the first transition state in the aqueous cleavage of the Ga-As bond of Ga(OH)2(H2O)-AsH2 (a cluster model of GaAs) by water (helped by NH3) (3 further explicit waters, etchant at 1 mol/L, hydrolysis; at this point: H transfer) was studied in ωB97M-V/SMD//B3LYP-D4, where its Wiberg bond index of the Ga–As bond to the leaving group equals 0.76, its IAO net charge q(Ga) of the central atom equals 1.15 e and its leaving As atom charge (IAO) equals 0.23 e. Within ωB97M-V/SMD//B3LYP-D4, the fourth transition state in the aqueous oxidation of the Ga-As bond of GaCl2(H2O)-AsH2 (a cluster model of GaAs) by Br2 (3 further explicit waters, etchant at 1 mol/L, multistep oxidation; at this point: Ga-Br forms and As-Br breaks) is found to have a Wiberg bond index of the Ga–As bond to the leaving group of 0.65, an IAO net charge q(Ga) of the central atom of 0.76 e, a leaving As atom charge (IAO) of 0.76 e and a Ga-Br Wiberg bond order (forming bond) of 0.39. the intermediate in the aqueous oxidation of the Ga-As bond of Ga(OH)2(H2O)-AsH2 (a cluster model of GaAs) by H2O2 (1 further explicit water, etchant at 1 mol/L, multistep oxidation; at this point: with the bond whole and no new group other than water on the metal after the oxidant has split) was studied in ωB97M-V/SMD//B3LYP-D4, where its Wiberg bond index of the Ga–As bond to the leaving group equals 0.62, its IAO net charge q(Ga) of the central atom equals 1.21 e and its leaving As atom charge (IAO) equals 0.83 e. the first transition state in the aqueous oxidation of the Ga-As bond of Ga(OH)2(H2O)-AsH2 (a cluster model of GaAs) by H2O2 (2 further explicit waters, etchant at 1 mol/L, multistep oxidation; at this point: As-O forms, O-O breaks and 2 H transfers) was studied in ωB97M-V/SMD//B3LYP-D4 (remark: probably too high, as this functional overestimates saddles with a long O-O bond), where its Wiberg bond index of the Ga–As bond to the leaving group equals 0.90, its IAO net charge q(Ga) of the central atom equals 1.12 e and its leaving As atom charge (IAO) equals 0.05 e.